Simulation summary

According to DFT-PBEsol, Ca-doped wurtzite ZnO with Ca on 25% of cation sites ((0001) film at -2% biaxial strain, one quasi-random Zn36Ca12O48 cell) (remark: not checked against measurements) has a thickness-mode electromechanical coupling coefficient kt² of 9.6 %.
At the DFT-PBEsol level, wurtzite ZnS with Cd on 8.33% of the cation sites (stress-free, one quasi-random Zn44Cd4S48 cell) (remark: not checked against measurements) shows a thickness-mode electromechanical coupling coefficient kt² of 0.3 %.
At the DFT-HSE06 level, Mg-doped wurtzite ZnS with Mg on 16.7% of cation sites (stress-free, one quasi-random Zn40Mg8S48 cell) (remark: not checked against measurements) shows a thickness-mode electromechanical coupling coefficient kt² of 0.6 %.
At the r2SCAN+rVV10 level, wurtzite Zn0.67Mg0.33O with Ga on 8.33% of the cation sites and compensating vacancies on 4.17% of the cation sites (stress-free, one quasi-random Zn26Mg16Ga4O48 cell) (remark: not checked against measurements) shows a thickness-mode electromechanical coupling coefficient kt² of 22.5 %.
At the DFT-HSE06 level, Mn-doped wurtzite ZnO with Mn on 33.3% of cation sites (stress-free, one quasi-random Zn32Mn16O48 cell) (remark: not checked against measurements; an electronic state is unsure) shows a thickness-mode electromechanical coupling coefficient kt² of 8.3 %.
According to DFT (LDA), wurtzite ZnO with Cd on 25% of the cation sites ((0001) film at 0% biaxial strain, one quasi-random Zn36Cd12O48 cell) (remark: not checked against measurements; the gap is narrow, which makes responses unsure) has a thickness-mode electromechanical coupling coefficient kt² of 9.0 %.